Computed values

Mn4 Si2 Tb1 (space group Cmmm); r2SCAN; density 6.61 g/cm³; energy above competing phases 21 meV/atom; states at Fermi level 0.32 per eV per atom
Mn1 Mo1 O6 Te1 (space group P2_12_12); r2SCAN+U+rVV10; density 5.19 g/cm³; energy above competing phases 22 meV/atom
Ga2 Pd3 Sr1 (space group P6/mmm); r2SCAN; density 8.20 g/cm³; energy above competing phases -58 meV/atom; cohesive energy 4.11 eV/atom; states at Fermi level 0.19 per eV per atom
B1 Fe6 P1 (space group C2); r2SCAN; density 7.33 g/cm³; energy above competing phases 21 meV/atom; cohesive energy 4.90 eV/atom; states at Fermi level 0.53 per eV per atom